Calculated properties

With PBEsol, we obtain for Pd$_{3}$Fe$_{2}$Co [Cm, #8] a mean distance between the palladium site and the 8 closest atoms of 2.638 Å.